When CaSiGe in #160 is calculated with DFT (PBEsol), the heat of formation is -0.4 eV per atom.
When ordered InAs0.6Sb0.4 in #160 is calculated with PBE+D3(BJ) (remark: doubtful: it includes the strain energy of another functional's geometry), the heat of formation is -0.1 eV per atom.
We ran PET-OMat-S (machine-learned potential) on RuCoAl in #63 and found that its heat of formation is -0.2 eV per atom.
We ran DFT (PBE) on NbV5Sn2 in #115 and found that its heat of formation is -0.1 eV per atom.
When ZrHfBr4Cl2 in C2/m is calculated with rev-vdW-DF2, the heat of formation is -1.7 eV per atom.
We ran SevenNet-l3i5 (machine-learned potential) on LiAgF4 in #14 and found that its heat of formation is -1.7 eV per atom.
We ran DFT (PBE) on HfMoN2 in #187 (remark: doubtful: it includes the strain energy of another functional's geometry) and found that its heat of formation is -0.9 eV per atom.
We ran DFT (PBEsol) on TaReSi4 in #12 (remark: doubtful: it includes the strain energy of another functional's geometry) and found that its heat of formation is -0.5 eV per atom.
When ordered CsYHgSe0.5S2.5 in #38 is calculated with DFT (r2SCAN), the heat of formation is -1.5 eV per atom.
When a two-dimensional structure of Sb2Te3 (antimony tritelluride) in #62 (1-layer slab) is calculated with DFT (LDA) (remark: doubtful: it includes the strain energy of another functional's geometry), the heat of formation is 0.0 eV per atom.
When Hf5CPN3 in #8 is calculated with DFT (PBE), the heat of formation is -1.4 eV per atom.
When MgTaNbO6 in #113 is calculated with WC (remark: doubtful: it includes the strain energy of another functional's geometry), the heat of formation is -2.9 eV per atom.
We ran DFT (PBEsol) on ordered Si0.25Ge0.75O2 in #5 and found that its heat of formation is -2.0 eV per atom.
When ordered Sn1.5Ge1.5N4 in #174 is calculated with PET-OMat-S (machine-learned potential), the heat of formation is 0.1 eV per atom.
When ZnCd3O4 in P-43m is calculated with WC, the heat of formation is -1.2 eV per atom.
When BiRuO3 in #161 is calculated with DFT (PBEsol), the heat of formation is -1.0 eV per atom.
When Al8C3Si3 in #8 is calculated with DFT (LDA), the heat of formation is 0.2 eV per atom.
When ε-tantalum(III) nitride in #189 is calculated with DFT (LDA), the heat of formation is -1.5 eV per atom. When TaN (phase not stated) is measured, the formation enthalpy is -58.2 kcal/mol (298 K).
When Cd4TeSe3 in P-43m is calculated with MACE-MPA-0 (machine-learned potential), the heat of formation is -0.6 eV per atom.
We ran PET-OMat-S (machine-learned potential) on W2MoSi6 in Fmmm and found that its heat of formation is -0.4 eV per atom.
We ran AM05 on ordered Sn0.5Ge0.5 in #216 and found that its heat of formation is 0.0 eV per atom.
We ran DFT (PBEsol) on a two-dimensional structure of ordered SnMg0.75Cd0.25O2 and found that its heat of formation is -1.5 eV per atom.
We ran SCAN on HfTa2Mo3C6 in #6 (remark: doubtful: it includes the strain energy of another functional's geometry) and found that its heat of formation is -0.3 eV per atom.
When Al6VGaO12 in #146 is calculated with DFT (PBEsol), the heat of formation is -2.9 eV per atom.
When NbAsP in #12 is calculated with PW91 (remark: doubtful: it includes the strain energy of another functional's geometry), the heat of formation is -0.6 eV per atom.
When ZnSnAsP in #9 is calculated with PET-MAD-S 1.6+D3(BJ) (machine-learned potential), the heat of formation is -0.3 eV per atom.
We ran PET-OMat-S (machine-learned potential) on FeTeSe in #31 and found that its heat of formation is -0.3 eV per atom.
We ran LAK on Hf2Zr2TiWN6 in #5 (remark: doubtful: it includes the strain energy of another functional's geometry) and found that its heat of formation is -1.5 eV per atom.
When spinel magnesium indate is calculated with DFT (r2SCAN), the heat of formation is -2.1 eV per atom.
We ran DFT (LDA) on TiW2SnS8 in #12 (remark: doubtful: it includes the strain energy of another functional's geometry) and found that its heat of formation is -0.8 eV per atom.
We ran DFT (LDA) on La5Sn3Cl in #193 (remark: doubtful: it includes the strain energy of another functional's geometry) and found that its heat of formation is -1.1 eV per atom.
We ran optB88-vdW on Zr3CP in #161 and found that its heat of formation is -0.9 eV per atom.